{"compound": "hexagonal Sr₂Co₁₂P₇", "space_group": "P6̄", "method": "DFT-r2SCAN", "(ρλ)_max (worst transport axis) [×10⁻¹⁶ Ω m²]": 97.6, "transport spin polarisation [%]": 42}
{"compound": "Li3Mn2USe6", "space_group": "C2/m", "method": "DFT-r2SCAN", "mean atomic volume [Å³/atom]": 21}
{"compound": "trigonal ZrTi₃C₂Sb₂", "space_group": "P3m1", "method": "DFT-r2SCAN", "DOS at EF [per eV per atom]": 0.64}
{"compound": "hexagonal FrCr₃Se₃", "space_group": "P6₃/m", "method": "DFT-r2SCAN", "ΔEf [eV atom⁻¹]": -0.9}
{"compound": "tetragonal MoPt₁₄Cu", "space_group": "P4/mmm", "method": "DFT-r2SCAN", "(ρλ)_max (worst transport axis) [×10⁻¹⁶ Ω m²]": 11.7}
{"compound": "orthorhombic MgAg₂Ga₃", "space_group": "Cmmm", "method": "DFT-r2SCAN", "(ρλ)_max (worst transport axis) [×10⁻¹⁶ Ω m²]": 9.87}
{"compound": "PNH2F2", "space_group": "P21/c", "method": "r²SCAN+rVV10", "ΔEf [eV atom⁻¹]": -1.3}
{"compound": "tetragonal NiFePa₂O₈", "space_group": "I4̄", "method": "r²SCAN+U", "electron effective mass for density of states calculations [mₑ]": 18, "electron effective density of states (Nc) at 300 K [cm⁻³]": 1.9e+21, "energy offset of the next same-spin conduction band [eV]": 0.00, "energy distance to the bottom of the conduction band of opposite spin [eV]": 1.17, "effective mass of a hole (m*h) [mₑ]": 1.2, "m*_DOS,h [mₑ]": 0.70}